Calculated properties

Ce-substituted Pca2₁ Hf0.5Zr0.5O2, 6.25% of cation sites, (111) film, in-plane biaxial strain +1%, a single quasi-random Hf15Zr15Ce2O64 configuration; r2SCAN+rVV10; mean Z* of Ce 5.48 e; mean Z* of Hf 5.28 e; mean Z* of Zr 5.36 e; mean Z* of O -2.66 e
ZrO2 in the tetragonal P42/nmc phase with 12.5% cerium substitution on the cation sublattice, coherent with the (001) plane of the polar phase at 0% biaxial strain, in its own most stable orientation, one SQS supercell (Zr28Ce4O64); r2SCAN+rVV10; mean Z* of Ce 5.45 e; mean Z* of Zr 5.49 e; mean Z* of O -2.74 e
tetragonal (P42/nmc) HfO2 with Ce on 12.5% of the cation sites, clamped to the polar phase's (111) plane at -2% biaxial strain, in its own lowest orientation, one quasi-random Hf28Ce4O64 cell; r2SCAN+rVV10 (remark: the tetragonal cell is distorted, and is tetragonal only on average); mean Z* of Ce 5.39 e; mean Z* of Hf 5.20 e; mean Z* of O -2.61 e
tetragonal (P42/nmc) HfO2 with Ce on 25% of the cation sites, stress-free, one quasi-random Hf24Ce8O64 cell; r2SCAN+rVV10 (remark: the tetragonal cell is distorted, and is tetragonal only on average; the cell is held, and may deform if free); mean Z* of Ce 5.43 e; mean Z* of Hf 5.37 e; mean Z* of O -2.69 e